Computed values

Within PET-OMat-S (machine-learned potential), HfMnCoSn (F-43m) is found to have a Voigt–Reuss–Hill shear modulus of 92.77 GPa, a Young's modulus E in the Hill approximation of 235.0 GPa, an elastic constant C11 of 293.9 GPa, an elastic constant C12 of 104.9 GPa, an elastic constant C44 of 91.61 GPa and a Hill-averaged Poisson ratio of 0.267.

Ga3Co4Fe (P4/mmm) was studied in PET-OMat-S (machine-learned potential), where its Voigt–Reuss–Hill shear modulus equals 69.76 GPa, its Young's modulus E in the Hill approximation equals 184.5 GPa, its elastic constant C11 equals 224.7 GPa, its elastic constant C12 equals 148.6 GPa, its elastic constant C13 equals 148.3 GPa and its elastic constant C33 equals 217.0 GPa.

AlRh7 (Fm-3m) was studied in PET-OMat-S (machine-learned potential), where its Voigt–Reuss–Hill shear modulus equals 122.4 GPa, its Young's modulus E in the Hill approximation equals 311.3 GPa, its elastic constant C11 equals 340.6 GPa, its elastic constant C12 equals 171.2 GPa, its elastic constant C44 equals 156.6 GPa and its Hill-averaged Poisson ratio equals 0.272.

VLuN2 (P6_3/mmc) (in the unit cell of LuNbN2) was studied in GGA-PBEsol, where its Voigt–Reuss–Hill shear modulus equals 126.8 GPa, its Young's modulus E in the Hill approximation equals 302.1 GPa, its elastic constant C11 equals 329.6 GPa, its elastic constant C12 equals 91.78 GPa, its elastic constant C13 equals 49.06 GPa and its elastic constant C33 equals 435.6 GPa.

FeLaKCl6 (P312) was studied in SevenNet-l3i5 (machine-learned potential), where its Voigt–Reuss–Hill shear modulus equals 4.71 GPa, its Young's modulus E in the Hill approximation equals 12.76 GPa, its elastic constant C11 equals 26.92 GPa, its elastic constant C12 equals 17.05 GPa, its elastic constant C13 equals 9.40 GPa and its elastic constant C33 equals 15.23 GPa.

Within GGA-PBEsol, Ti2Rh2CoCuAl2 (P-4m2) is found to have a Voigt–Reuss–Hill shear modulus of 73.95 GPa, a Young's modulus E in the Hill approximation of 196.2 GPa, an elastic constant C11 of 309.2 GPa, an elastic constant C12 of 98.43 GPa, an elastic constant C13 of 160.5 GPa and an elastic constant C33 of 241.2 GPa.

BiAsTe (Pnma) was studied in r²SCAN, where its Voigt–Reuss–Hill shear modulus equals 18.26 GPa, its Young's modulus E in the Hill approximation equals 42.39 GPa, its Hill-averaged Poisson ratio equals 0.161, its longitudinal wave speed c_L in a polycrystal equals 2.505 km s⁻¹ and its transverse elastic wave velocity in the polycrystal equals 1.593 km s⁻¹.

Within PET-MAD-S 1.6 (machine-learned potential), Fr3RbAg4 (Pmmm) is found to have a Voigt–Reuss–Hill shear modulus of 5.64 GPa, a Young's modulus E in the Hill approximation of 14.98 GPa, a Hill-averaged Poisson ratio of 0.327, a longitudinal wave speed c_L in a polycrystal of 1.981 km s⁻¹, a transverse elastic wave velocity in the polycrystal of 1.005 km s⁻¹ and a Debye temperature from elastic constants of 94.94 K.